{"compound": "NiZnGa", "space_group": "P42/mmc", "method": "r2SCAN+rVV10", "total magnetic moment per atom [μB per atom]": 0.00}
{"compound": "BaY4O6", "space_group": "Cmcm", "method": "r2SCAN", "E_form [eV atom⁻¹]": -3.33}
{"compound": "TmLuOs", "space_group": "Pnma", "system": "(102) surface", "method": "r2SCAN", "electron work function [eV]": 3.11}
{"compound": "Ba3InN", "space_group": "P4/mbm", "system": "(101) surface", "method": "r2SCAN", "electron work function [eV]": 2.24}
{"compound": "Fe3MnP2", "space_group": "Pm, #6", "method": "r2SCAN", "remark": "the magnetic order is undecided", "largest atomic magnetic moment [μ_B]": 3.15, "μ_0M_s [T]": 1.39, "magnitude of the spin polarisation P at the Fermi energy [%]": 1, "energy by which FM order is favored over the best competing order [meV per magnetic atom]": 9}
{"compound": "Pd3Se4", "space_group": "Fd-3m", "system": "(111) surface", "method": "r2SCAN+rVV10", "electron work function [eV]": 5.03}
{"compound": "clinopyroxene ScNaGe2O6", "method": "r2SCAN+rVV10", "ρ [g/cc]": 4.19, "decomposition energy ΔEd (compound minus competing phases) [meV atom⁻¹]": -16, "cohesive energy of the solid [eV atom⁻¹]": 5.50}
{"compound": "1T-NbS2", "experiment": "NbS2 (phase not stated): formation enthalpy = -1.23 eV/atom (298.15 K)", "method": "r2SCAN+rVV10", "E_form [eV atom⁻¹]": -1.18}
{"compound": "rock-salt ZrB", "space_group": "Fm-3m, #225", "system": "without spin polarization", "method": "r2SCAN", "volume per atom [Å^3/atom]": 14.8}
{"compound": "Zr5Ti7O24", "space_group": "Pc", "method": "HSE06", "calculated min. direct gap [eV]": 4.89, "ρ [g/cc]": 5.09, "decomposition energy ΔEd (compound minus competing phases) [meV atom⁻¹]": 28}
{"compound": "L21 FeRu2Si", "method": "r2SCAN", "ρ [g/cc]": 9.39, "decomposition energy ΔEd (compound minus competing phases) [meV atom⁻¹]": -76, "cohesive energy of the solid [eV atom⁻¹]": 5.93, "D(EF) [per eV per atom]": 0.52}
{"compound": "Ga7Cu8SbO16", "space_group": "C2/m, #12", "method": "r2SCANh", "ρ [g/cc]": 6.27, "decomposition energy ΔEd (compound minus competing phases) [meV atom⁻¹]": 90}